{"formula": "Rh interstitial in a-Al3O3N", "case": "charge +2, mean over cells' lowest sites", "xc": "r²SCAN", "remark": "a learned potential made the glass", "q_Bader(Rh) [e]": 0.55, "spin moment of the whole cell (N↑ − N↓) [μ_B]": 1}